Compound, Symmetry, Theory, Result
BeCdSn₂P₄, I4̄, r2SCAN, lattice dilation term of the bandgap temperature coefficient at 300 K -0.02 meV/K; lattice expansion contribution to the zero-point renormalization of the band gap -9 meV; ΔE_g(300 K) from thermal expansion (incl. zero-point) -11 meV
nowackiite (Cu₆Zn₃As₄S₁₂), -, r2SCAN, electron-phonon contribution to the band gap temperature coefficient at 300 K (fixed lattice) -0.34 meV/K; constant-volume zero-point band-gap renormalisation -76 meV; vibrational correction to the static bandgap at 300 K without lattice expansion -139 meV